First-principles data

[DFT-r2SCAN] Ca2LaTaN4 (Pmn2_1, no. 31): average vibrational frequency of the calcium atoms = 228 cm-1, average vibrational frequency of the lanthanum atoms = 130 cm-1, average vibrational frequency of the tantalum atoms = 180 cm-1, average vibrational frequency of the nitrogen atoms = 466 cm-1
[DFT-r2SCAN] ZnMnGa4S8 (C2): average vibrational frequency of the zinc atoms = 143 cm-1, average vibrational frequency of the manganese atoms = 168 cm-1, average vibrational frequency of the gallium atoms = 183 cm-1, average vibrational frequency of the sulfur atoms = 264 cm-1